Computed values

Within DFT-r2SCAN, an O atom (neighbours Ga at 1.89 Å (which has 4 O), Zn at 2.11 Å (5 O), In at 2.15 Å (5 O), In at 2.54 Å (6 O); 2.41 Å from the defect) at interstitial H (charge -1; as H on metal; nearest metals Zn at 1.8 Å, Ga at 1.8 Å, In at 2.1 Å, In at 2.7 Å and Zn at 3.1 Å) in amorphous InGaZnO4 (remark: not checked against measurements; a learned potential made the glass; usually not the lowest form at this charge; without the cell's charged background, about 0.2 eV higher per unit of positive charge; with the core hole its sign may differ) is found to have an initial-state O 1s binding-energy shift (relative to its element's mean in the defect-free film) of -0.52 eV and an initial-state O 1s binding-energy shift (relative to the same atom without the defect) of -0.27 eV.